{"formula": "a Si dangling bond (backed by three Si) near the interface of HfO2 on Si(001)", "case": "0.7 Å into the Si from interface 2, the lower (001) face of Si against HfO2, total charge 0, reaction: Si-H + H2O → Si-OH + H2", "xc": "RPBE", "remark": "one path at one site in one model; an end point may not be fully relaxed; not checked against measurements", "energy of the initial state relative to the neutral passivated site alone and H2O in the gas [eV]": 0.08}